When N on C's site next to O on C's site in 4H-SiC (P63mc) (4H polytype, charge -1, on the C site with 4 Si at 1.89 Å and the C site with 4 Si at 1.88 to 1.90 Å) is calculated with r2SCAN meta-GGA (remark: such values missed their lab check; the frozen core may make Si's shifts 10 to 20% too large), the initial-state Si 2p binding-energy shift from the perfect crystal (one atom 3.2 Å from the defect's centre) is -0.78 eV, the initial-state Si 2p binding-energy shift from the perfect crystal (one atom 3.4 Å from the defect's centre) is -0.16 eV and the initial-state Si 2p binding-energy shift from the perfect crystal (one atom 4.3 Å from the defect's centre) is -0.50 eV.

When the complex formed by N substituting for O and N substituting for O (N_O–N_O) in zircon (ZrSiO4) (charge 0) is calculated with r2SCAN meta-GGA (remark: such values missed their lab check), the initial-state Si 2p binding-energy shift from the perfect crystal (one atom 2.1 Å from the defect's centre) is -0.21 eV, the initial-state Si 2p binding-energy shift from the perfect crystal (one atom 2.2 Å from the defect's centre) is -0.28 eV, the initial-state O 1s binding-energy shift from the perfect crystal (one atom 2.5 Å from the defect's centre) is -0.33 eV, the initial-state O 1s binding-energy shift from the perfect crystal (one atom 2.6 Å from the defect's centre) is -0.23 eV, the initial-state O 1s binding-energy shift from the perfect crystal (one atom 2.8 Å from the defect's centre, the lower in value of 2 sorts there) is -0.17 eV and the initial-state O 1s binding-energy shift from the perfect crystal (one atom 2.8 Å from the defect's centre, the higher in value of 2 sorts there) is -0.08 eV.

We ran r2SCAN meta-GGA on Ga on Si's site next to interstitial K in α-quartz SiO2 (P3221) (charge 0) (remark: such values missed their lab check) and found that its initial-state Si 2p binding-energy shift from the perfect crystal (one atom 4.0 Å from the defect's centre) is -0.58 eV and its initial-state Si 2p binding-energy shift from the perfect crystal (one atom 4.3 Å from the defect's centre) is 0.50 eV.

We ran r2SCAN meta-GGA on the complex formed by Ti substituting for Hf and a vacancy on the O sublattice (Ti_Hf–V_O) in zircon-type hafnium silicate (charge 0) (remark: such values missed their lab check; the frozen core may make Si's shifts 10 to 20% too large) and found that its initial-state Si 2p binding-energy shift from the perfect crystal (one atom 1.9 Å from the defect's centre) is -0.29 eV, its initial-state Si 2p binding-energy shift from the perfect crystal (one atom 3.5 Å from the defect's centre) is 0.22 eV and its initial-state Si 2p binding-energy shift from the perfect crystal (one atom 4.0 Å from the defect's centre) is -0.07 eV.